{"formula": "OH-terminated amorphous Ta2O5 (4.7 OH nm⁻²)", "case": "reaction [C6H5N]H* + Ru(EtCp)2 → [C6H5N]Ru(EtCp)* + EtCpH (Ru(EtCp)2 = bis(ethylcyclopentadienyl)ruthenium) at a full inhibitor layer of aniline (bound by aniline + OH* → C6H6N* + H2O; 3.9 per nm²), 1.27 nm² supercell", "xc": "HSE06-D3(BJ)//r2SCAN+rVV10", "remark": "not checked against measurements; a spectator ligand has slipped on or left its metal; one patch of a glass that a learned potential made; the slab has a lower form", "reaction energy (from the separated reactants to the adsorbed products) [eV]": 2.81}
{"formula": "first transition state for cleavage of the Si–O bond in the SiO2 cluster model SiF3-OSi(OH)3 by OH⁻ in aqueous solution", "case": "3 further explicit waters, etchant at 1 mol/L, associative path; at this point: Si-O forms and H transfer", "xc": "ωB97M-V/SMD//B3LYP-D4", "remark": "the vibrations don't confirm a saddle", "Si-O Wiberg bond order (bond to the leaving group)": 0.80, "intrinsic atomic orbital charge on the central Si [e]": 2.08, "intrinsic atomic orbital charge on the leaving O [e]": -1.02, "Si-O Wiberg bond order (forming bond)": 0.19}